AM05 gives HfMo₂N₃ in P-3m1 (keeping the HfTa₂N₃ lattice) a density of states within about 0.2 eV of the Fermi level of 0.531 states/eV per atom. MACE-MPA-0 (machine-learned potential) predicts that BeTeO4 in I-4 has a shear modulus (Hill average) of 19.65 GPa, a Young's modulus (Hill average) of 47.49 GPa, an elastic constant C11 of 60.39 GPa, an elastic constant C12 of -10.35 GPa, an elastic constant C13 of 25.97 GPa and an elastic constant C33 of 60.06 GPa. rSCAN predicts that NbTaV₂Si₄ in Pmmm (remark: doubtful: it includes the strain energy of another functional's geometry) has a formation energy of -0.26 eV/atom. PBEsol gives SnGe3 in P3m1 a calculated band gap of 0.00 eV. PBEsol+D3(BJ) predicts that MgSiCSe in R3m (remark: doubtful: the gap is so narrow that the bands may be inverted) has a hole mass (harmonic mean over directions) of 0.463 m_e. PBEsol predicts that TeSe₅ in P1 (-1% axial strain in the [001] direction) has a lowest optical phonon at the zone centre (negative if imaginary) of 58.01 cm⁻¹. PBEsol predicts that LaScO₃ in P3m1 (keeping the LaLuO₃ lattice) (remark: doubtful) has a hole mass (harmonic mean over directions) of 7.638 m_e. PBE gives ordered Sn₀.₁₂₅Si₀.₈₇₅C in P3m1 (-1% axial strain in the [0001] direction) a calculated band gap of 1.01 eV. r2SCAN gives Cd₂SO in P4/mmm ((110) plane strained biaxially by +1%) a volume of 17.0 Å³/atom. LDA predicts that ordered Sn₀.₅Ge₀.₅S in P4/mmm (remark: without LO-TO splitting) has a highest zone-center phonon of 181 cm-1. optB88-vdW gives MnNiCo2 in P4mm (remark: doubtful: it includes the strain energy of another functional's geometry) a formation energy of 0.03 eV/atom. rev-vdW-DF2 predicts that Ti₂PtSe₂Te₄ in P3m1 (-4.5% axial strain in the [11-20] direction) has a volume of 25.0 Å³/atom. LDA gives ZrSe₂ in Fm-3m a mean Fermi velocity of 3.502 10⁵ m/s. PBE predicts that Co₂Ag₃Cu in P2/m (at 4.5 GPa) has a calculated band gap of 0.00 eV. PBEsol gives MgCuO₂ in P-6m2 (remark: without LO-TO splitting) a highest zone-center phonon of 532 cm-1. SevenNet-l3i5 (machine-learned potential) gives Pb₂HfTiO₆ in Fm-3m ((001) plane strained biaxially by +1.5%) an energy relative to the unstrained cell of 5.732 meV/atom and a mean in-plane stress, positive in tension of 4.441 GPa. PBEsol predicts that IrCoAl₂ in P4/mmm has a density of states within about 0.2 eV of the Fermi level of 0.314 states/eV per atom, a mean Fermi velocity of 3.927 10⁵ m/s, a spin polarisation near the Fermi level of 14.64 % and a largest spin moment on one atom of 0.245 μB. PBEsol predicts that ordered Sn₀.₅Si₀.₅O₂ in Pmn2₁ ((100) plane strained biaxially by -0.75%) has a lowest optical phonon at the zone centre (negative if imaginary) of 125.7 cm⁻¹, a mean electronic relative permittivity of 4.047 and a long-wavelength refractive index (mean over directions) of 2.012. AM05 gives Nb₅N₆ in P6₃/mcm ((0001) plane strained biaxially by +3%) a density of states within about 0.4 eV of the Fermi level of 0.333 states/eV per atom. HSE03 predicts that Sr₂ZrTiO₆ in P4/mmm (at 6 GPa) has a calculated band gap of 3.20 eV. PET-OMAD-S (machine-learned potential) predicts that PbHfH6 in C2/m has a volume of 8.6 Å³/atom. rev-vdW-DF2 predicts that ordered W₀.₂₅Mo₀.₇₅Te₂ in P-6m2 has an electron effective mass of 0.54 m_e. HSE06 gives a free-standing 2D crystal of GeSc₂S₂Te₂ a calculated band gap of 0.00 eV. LAK predicts that W4Mo in C2/m has a density of states within about 0.2 eV of the Fermi level of 0.379 states/eV per atom. PET-OMat-S (machine-learned potential) predicts that ordered Zr₀.₅Ti₀.₅N in R-3m has an energy relative to the C2/m structure of -0.04 meV/atom. SevenNet-l3i5 (machine-learned potential) predicts that Ba₂ScTaO₆ in P4/mmm (remark: without LO-TO splitting) has a highest zone-center phonon of 716 cm-1. PBEsol gives GeSiO4 in C2221 a volume of 14.5 Å³/atom. PBE gives NaMgLaMoO₆ in F-43m an electron effective mass of 1.00 m_e. PBEsol gives Mg₃CdZn₂O₆ in Cm (-3% axial strain in the [010] direction) (remark: doubtful: the differences between the cells may be largely numerical noise or rounding) a hole mass (harmonic mean over directions) of 0.915 m_e. PBE predicts that Sc₂Ag₂Sn in P4/mbm has a formation energy of -0.36 eV/atom. revPBE+D3(BJ) gives SnSe₂ in Pa-3 an energy relative to the octahedral (1T) structure of 198.9 meV/atom. HSE06@PBE gives ordered Mo₀.₇₅W₀.₂₅S₂ in Pmm2 (under biaxial strain of +1.6% in the (010) plane, other dimensions fixed) a calculated band gap of 1.23 eV.